Computed values

According to Boltzmann equation in PET-MAD, on a structure that the potential relaxed and DFT didn't, ZnBe$_{4}$Se$_{5}$ [Imm2] (temperature: 300, grain: 20) has a fractional contribution of the wave-like channel to κ$_{ph}$ at T = 300 K from the BTE using a machine-learning potential (MLP) of 0.52 %, a proportion of heat-carrying phonon scattering due to 4-phonon interactions at 300 K (Peierls-Boltzmann equation, machine-learning force field) of 5.7 %, a κ-weighted median phonon MFP (MLIP, BTE, 300 K) of 161.9 nm, a 300 K lattice thermal conductivity (LTC) along a from the Peierls–Boltzmann equation using a machine-learned potential of 37.50 W/m-K, a lattice contribution to the thermal conductivity along b at 300 K (Boltzmann transport, ML interatomic potential) of 22.03 W/m-K and a lattice thermal conductivity along [001] at 300 K obtained by solving the BTE with MLIP force constants of 28.12 W/m-K. According to Boltzmann equation in PET-MAD, on a structure that the potential relaxed and DFT didn't, MgZn$_{3}$O$_{4}$ [P$\bar{4}$3m] (temperature: 300, grain: 20) has a fractional contribution of the wave-like channel to κ$_{ph}$ at T = 300 K from the BTE using a machine-learning potential (MLP) of 1.39 %, a proportion of heat-carrying phonon scattering due to 4-phonon interactions at 300 K (Peierls-Boltzmann equation, machine-learning force field) of 8.4 %, a κ-weighted median phonon MFP (MLIP, BTE, 300 K) of 159.3 nm, a 300 K lattice thermal conductivity (LTC) along a from the Peierls–Boltzmann equation using a machine-learned potential of 38.75 W/m-K, a lattice contribution to the thermal conductivity along b at 300 K (Boltzmann transport, ML interatomic potential) of 38.75 W/m-K and a lattice thermal conductivity along [001] at 300 K obtained by solving the BTE with MLIP force constants of 38.75 W/m-K. At the Boltzmann equation in PET-MAD, on a structure that the potential relaxed and DFT didn't level, CaGa$_{2}$P$_{2}$ [R$\bar{3}$m] (temperature: 300) shows a fractional contribution of the wave-like channel to κ$_{ph}$ at T = 300 K from the BTE using a machine-learning potential (MLP) of 1.00 %, a proportion of heat-carrying phonon scattering due to 4-phonon interactions at 300 K (Peierls-Boltzmann equation, machine-learning force field) of 6.0 %, a κ-weighted median phonon MFP (MLIP, BTE, 300 K) of 35.5 nm, a 300 K lattice thermal conductivity (LTC) along a from the Peierls–Boltzmann equation using a machine-learned potential of 9.92 W/m-K, a lattice contribution to the thermal conductivity along b at 300 K (Boltzmann transport, ML interatomic potential) of 9.92 W/m-K and a lattice thermal conductivity along [001] at 300 K obtained by solving the BTE with MLIP force constants of 9.27 W/m-K. At the Boltzmann equation in PET-OMat, on a structure that the potential relaxed and DFT didn't level, Cu$_{2}$GeO$_{4}$ [I4$_{1}$/amd] (temperature: 300) shows a fractional contribution of the wave-like channel to κ$_{ph}$ at T = 300 K from the BTE using a machine-learning potential (MLP) of 3.57 %, a proportion of heat-carrying phonon scattering due to 4-phonon interactions at 300 K (Peierls-Boltzmann equation, machine-learning force field) of 6.8 %, a κ-weighted median phonon MFP (MLIP, BTE, 300 K) of 41.3 nm, a 300 K lattice thermal conductivity (LTC) along a from the Peierls–Boltzmann equation using a machine-learned potential of 18.96 W/m-K, a lattice contribution to the thermal conductivity along b at 300 K (Boltzmann transport, ML interatomic potential) of 18.96 W/m-K and a lattice thermal conductivity along [001] at 300 K obtained by solving the BTE with MLIP force constants of 3.47 W/m-K. At the Boltzmann equation in PET-MAD, on a structure that the potential relaxed and DFT didn't level, YN [P63/mmc] (temperature: 300) shows a fractional contribution of the wave-like channel to κ$_{ph}$ at T = 300 K from the BTE using a machine-learning potential (MLP) of 3.36 %, a proportion of heat-carrying phonon scattering due to 4-phonon interactions at 300 K (Peierls-Boltzmann equation, machine-learning force field) of 6.7 %, a κ-weighted median phonon MFP (MLIP, BTE, 300 K) of 7.7 nm, a 300 K lattice thermal conductivity (LTC) along a from the Peierls–Boltzmann equation using a machine-learned potential of 8.56 W/m-K, a lattice contribution to the thermal conductivity along b at 300 K (Boltzmann transport, ML interatomic potential) of 8.56 W/m-K and a lattice thermal conductivity along [001] at 300 K obtained by solving the BTE with MLIP force constants of 11.85 W/m-K. At the Boltzmann equation in PET-MAD, on a structure that the potential relaxed and DFT didn't level, Tl$_{2}$Pb$_{3}$In$_{10}$Te$_{19}$ [C2] (temperature: 300) shows a fractional contribution of the wave-like channel to κ$_{ph}$ at T = 300 K from the BTE using a machine-learning potential (MLP) of 28.72 %, a proportion of heat-carrying phonon scattering due to 4-phonon interactions at 300 K (Peierls-Boltzmann equation, machine-learning force field) of 9.2 %, a κ-weighted median phonon MFP (MLIP, BTE, 300 K) of 30.4 nm, a 300 K lattice thermal conductivity (LTC) along a from the Peierls–Boltzmann equation using a machine-learned potential of 0.30 W/m-K, a lattice contribution to the thermal conductivity along b at 300 K (Boltzmann transport, ML interatomic potential) of 0.22 W/m-K and a lattice thermal conductivity along [001] at 300 K obtained by solving the BTE with MLIP force constants of 0.25 W/m-K. At the Boltzmann equation in PET-MAD, on a structure that the potential relaxed and DFT didn't level, bixbyite-type Al$_{2}$O$_{3}$ (temperature: 300, grain: 20) shows a fractional contribution of the wave-like channel to κ$_{ph}$ at T = 300 K from the BTE using a machine-learning potential (MLP) of 9.43 %, a proportion of heat-carrying phonon scattering due to 4-phonon interactions at 300 K (Peierls-Boltzmann equation, machine-learning force field) of 2.4 %, a κ-weighted median phonon MFP (MLIP, BTE, 300 K) of 51.4 nm, a 300 K lattice thermal conductivity (LTC) along a from the Peierls–Boltzmann equation using a machine-learned potential of 18.09 W/m-K, a lattice contribution to the thermal conductivity along b at 300 K (Boltzmann transport, ML interatomic potential) of 18.09 W/m-K and a lattice thermal conductivity along [001] at 300 K obtained by solving the BTE with MLIP force constants of 18.09 W/m-K. Experimentally, Al2O3 (corundum, R-3c) has a thermal conductivity of 0.3 W/(cm K), or 30 W/(m K) (in the basal plane, 298 K). Experimentally, Al2O3 (phase not stated) has a thermal conductivity of 0.35 W/(cm K), or 35 W/(m K) (along c, 298 K). According to Boltzmann equation in PET-MAD, on a structure that the potential relaxed and DFT didn't, CuCdSi$_{3}$As$_{5}$ [P1] (temperature: 300) has a fractional contribution of the wave-like channel to κ$_{ph}$ at T = 300 K from the BTE using a machine-learning potential (MLP) of 1.05 %, a proportion of heat-carrying phonon scattering due to 4-phonon interactions at 300 K (Peierls-Boltzmann equation, machine-learning force field) of 8.3 %, a κ-weighted median phonon MFP (MLIP, BTE, 300 K) of 193.3 nm, a 300 K lattice thermal conductivity (LTC) along a from the Peierls–Boltzmann equation using a machine-learned potential of 7.92 W/m-K, a lattice contribution to the thermal conductivity along b at 300 K (Boltzmann transport, ML interatomic potential) of 7.69 W/m-K and a lattice thermal conductivity along [001] at 300 K obtained by solving the BTE with MLIP force constants of 7.66 W/m-K. At the Boltzmann equation in PET-MAD, on a structure that the potential relaxed and DFT didn't level, LaY$_{2}$Sc$_{3}$O$_{9}$ [P6$_{3}$cm] (temperature: 300) shows a fractional contribution of the wave-like channel to κ$_{ph}$ at T = 300 K from the BTE using a machine-learning potential (MLP) of 8.12 %, a proportion of heat-carrying phonon scattering due to 4-phonon interactions at 300 K (Peierls-Boltzmann equation, machine-learning force field) of 4.3 %, a κ-weighted median phonon MFP (MLIP, BTE, 300 K) of 67.8 nm, a 300 K lattice thermal conductivity (LTC) along a from the Peierls–Boltzmann equation using a machine-learned potential of 7.34 W/m-K, a lattice contribution to the thermal conductivity along b at 300 K (Boltzmann transport, ML interatomic potential) of 7.34 W/m-K and a lattice thermal conductivity along [001] at 300 K obtained by solving the BTE with MLIP force constants of 8.28 W/m-K. According to Boltzmann equation in PET-MAD, on a structure that the potential relaxed and DFT didn't, Ga$_{19}$Sb$_{15}$P$_{4}$ [R3] (temperature: 300) has a fractional contribution of the wave-like channel to κ$_{ph}$ at T = 300 K from the BTE using a machine-learning potential (MLP) of 1.75 %, a proportion of heat-carrying phonon scattering due to 4-phonon interactions at 300 K (Peierls-Boltzmann equation, machine-learning force field) of 9.5 %, a κ-weighted median phonon MFP (MLIP, BTE, 300 K) of 427.8 nm, a 300 K lattice thermal conductivity (LTC) along a from the Peierls–Boltzmann equation using a machine-learned potential of 14.35 W/m-K, a lattice contribution to the thermal conductivity along b at 300 K (Boltzmann transport, ML interatomic potential) of 14.35 W/m-K and a lattice thermal conductivity along [001] at 300 K obtained by solving the BTE with MLIP force constants of 13.54 W/m-K. According to Boltzmann equation in PET-MAD, on a structure that the potential relaxed and DFT didn't, Ga$_{5}$Al$_{7}$O$_{16}$ [R3m] (temperature: 300) has a fractional contribution of the wave-like channel to κ$_{ph}$ at T = 300 K from the BTE using a machine-learning potential (MLP) of 16.45 %, a proportion of heat-carrying phonon scattering due to 4-phonon interactions at 300 K (Peierls-Boltzmann equation, machine-learning force field) of 5.8 %, a κ-weighted median phonon MFP (MLIP, BTE, 300 K) of 7.3 nm, a 300 K lattice thermal conductivity (LTC) along a from the Peierls–Boltzmann equation using a machine-learned potential of 3.86 W/m-K, a lattice contribution to the thermal conductivity along b at 300 K (Boltzmann transport, ML interatomic potential) of 3.86 W/m-K and a lattice thermal conductivity along [001] at 300 K obtained by solving the BTE with MLIP force constants of 1.97 W/m-K. At the Boltzmann equation in PET-MAD, on a structure that the potential relaxed and DFT didn't level, Be$_{2}$GeS$_{4}$ [I$\bar{4}$2m] (temperature: 300, grain: 20) shows a fractional contribution of the wave-like channel to κ$_{ph}$ at T = 300 K from the BTE using a machine-learning potential (MLP) of 0.00 %, a proportion of heat-carrying phonon scattering due to 4-phonon interactions at 300 K (Peierls-Boltzmann equation, machine-learning force field) of 3.0 %, a κ-weighted median phonon MFP (MLIP, BTE, 300 K) of 133.9 nm, a 300 K lattice thermal conductivity (LTC) along a from the Peierls–Boltzmann equation using a machine-learned potential of 23.71 W/m-K, a lattice contribution to the thermal conductivity along b at 300 K (Boltzmann transport, ML interatomic potential) of 23.71 W/m-K and a lattice thermal conductivity along [001] at 300 K obtained by solving the BTE with MLIP force constants of 31.08 W/m-K. According to Boltzmann equation in PET-MAD, on a structure that the potential relaxed and DFT didn't, Be$_{2}$AlAsTe$_{2}$ [P3m1] (temperature: 300, grain: 20) has a fractional contribution of the wave-like channel to κ$_{ph}$ at T = 300 K from the BTE using a machine-learning potential (MLP) of 0.19 %, a proportion of heat-carrying phonon scattering due to 4-phonon interactions at 300 K (Peierls-Boltzmann equation, machine-learning force field) of 9.6 %, a κ-weighted median phonon MFP (MLIP, BTE, 300 K) of 165.3 nm, a 300 K lattice thermal conductivity (LTC) along a from the Peierls–Boltzmann equation using a machine-learned potential of 53.24 W/m-K, a lattice contribution to the thermal conductivity along b at 300 K (Boltzmann transport, ML interatomic potential) of 53.24 W/m-K and a lattice thermal conductivity along [001] at 300 K obtained by solving the BTE with MLIP force constants of 38.60 W/m-K. At the Boltzmann equation in PET-MAD, on a structure that the potential relaxed and DFT didn't level, ReAlSi [P4/nmm] (temperature: 300, grain: 20) shows a fractional contribution of the wave-like channel to κ$_{ph}$ at T = 300 K from the BTE using a machine-learning potential (MLP) of 0.66 %, a proportion of heat-carrying phonon scattering due to 4-phonon interactions at 300 K (Peierls-Boltzmann equation, machine-learning force field) of 2.2 %, a κ-weighted median phonon MFP (MLIP, BTE, 300 K) of 57.1 nm, a 300 K lattice thermal conductivity (LTC) along a from the Peierls–Boltzmann equation using a machine-learned potential of 23.10 W/m-K, a lattice contribution to the thermal conductivity along b at 300 K (Boltzmann transport, ML interatomic potential) of 23.10 W/m-K and a lattice thermal conductivity along [001] at 300 K obtained by solving the BTE with MLIP force constants of 14.23 W/m-K. At the Boltzmann equation in PET-MAD, on a structure that the potential relaxed and DFT didn't level, GeSi5As4 [C2/m] (temperature: 300) shows a fractional contribution of the wave-like channel to κ$_{ph}$ at T = 300 K from the BTE using a machine-learning potential (MLP) of 0.40 %, a proportion of heat-carrying phonon scattering due to 4-phonon interactions at 300 K (Peierls-Boltzmann equation, machine-learning force field) of 7.3 %, a κ-weighted median phonon MFP (MLIP, BTE, 300 K) of 163.2 nm, a 300 K lattice thermal conductivity (LTC) along a from the Peierls–Boltzmann equation using a machine-learned potential of 10.12 W/m-K, a lattice contribution to the thermal conductivity along b at 300 K (Boltzmann transport, ML interatomic potential) of 36.48 W/m-K and a lattice thermal conductivity along [001] at 300 K obtained by solving the BTE with MLIP force constants of 14.48 W/m-K. According to Boltzmann equation in PET-MAD, on a structure that the potential relaxed and DFT didn't, BaB$_{4}$S$_{7}$ [Pmn2$_{1}$] (temperature: 300) has a fractional contribution of the wave-like channel to κ$_{ph}$ at T = 300 K from the BTE using a machine-learning potential (MLP) of 4.36 %, a proportion of heat-carrying phonon scattering due to 4-phonon interactions at 300 K (Peierls-Boltzmann equation, machine-learning force field) of 4.7 %, a κ-weighted median phonon MFP (MLIP, BTE, 300 K) of 61.4 nm, a 300 K lattice thermal conductivity (LTC) along a from the Peierls–Boltzmann equation using a machine-learned potential of 4.28 W/m-K, a lattice contribution to the thermal conductivity along b at 300 K (Boltzmann transport, ML interatomic potential) of 5.95 W/m-K and a lattice thermal conductivity along [001] at 300 K obtained by solving the BTE with MLIP force constants of 6.35 W/m-K.